DFT results

r2SCAN+rVV10 gives SrPb2O2Cl2 in No. 12 a cell volume per atom of 23.8 Å³/atom.
r²SCAN gives zinc-blende InSb in F-43m a mean phonon thermal conductivity κph at a temperature of 300 K of 16.05 W/mK and an average κL at 300 K (isotopically pure) of 16.16 W/mK. Measurements on it find a thermal conductivity of 18 W/(m K) (1e+17 carriers per cm³, 273 K, n-type).
HSE06 gives In2AlN3 in No. 156 (under 5 GPa pressure) a theoretical band-gap energy of 1.51 eV.
r²SCAN predicts that Pb2Mn2S3Te in No. 6 has a cell parameter a of 6.636 angstrom, a unit-cell parameter b of 4.221 angstrom, a c-axis lattice parameter of 7.858 angstrom, a volumetric mass density of 5.654 g/cm³, an avg. NN distance rNN of 2.521 angstrom and a β (conventional cell) of 93.39 deg.
PET-MAD-S 1.6 (machine-learned potential) predicts that ordered YTe0.5S0.5 in No. 194 has a cell volume per atom of 25.0 Å³/atom.
HSE06+BSE predicts that aluminium nitride in No. 136 (uniaxial strain ∥ [110]: -1.5%) has a refractive index at 589 nm including excitonic effects of 2.173. In experiments on unstrained AlN (wurtzite, P63mc), the refractive index is 2.1 (at 555 nm, 300 K).
SevenNet-0 (machine-learned potential) gives NiPtF6 in No. 148 (+1.5% (10-10) biaxial strain, out-of-plane dimension fixed) a strain energy of 1.926 meV/atom and an avg. in-plane stress (+ = tension) of 1.545 GPa.
rev-vdW-DF2 predicts that Mo3S5Te in P3m1 (remark: doubtful: it includes the strain energy of another functional's geometry) has an enthalpy of formation of -0.65 eV/atom.
r²SCAN predicts that Sc2Se3 in Immm (-0.5% uniaxial strain along [010]) has a cell volume per atom of 24.5 Å³/atom.
r²SCAN predicts that InB3N4 in P-4m2 has a lowest Γ-point phonon frequency excluding acoustic modes (imaginary reported as negative) of 150.2 cm-1.
r²SCAN gives AgAlS2 in Pna21 (at 6 GPa) an εs of 7.4.
r²SCAN gives K2TlInI4 in P2/m an avg. NN distance at the K site (6 neighbors) of 3.536 angstrom.